Hg2GaBr [P21/m] | r2SCAN+rVV10 | interband ε_2 at 0.5 eV: 11 | interband ε_2 at 0.75 eV: 4.3 | interband ε_2 at 1 eV: 1.2 | interband ε_2 at 1.25 eV: 0.43 | interband ε_2 at 1.5 eV: 1.4 | interband ε_2 at 2 eV: 18
GaZn₂Ti₉ [P4/mmm, no. 123] | r2SCAN | Ti 3d PDOS at E_F (states/eV/Ti atom): 1.00 | Zn 3d PDOS at E_F (states/eV/Zn atom): 0.019 | Ga 4s PDOS at E_F (states/eV/Ga atom): 0.007 | Ga 4p PDOS at E_F (states/eV/Ga atom): 0.094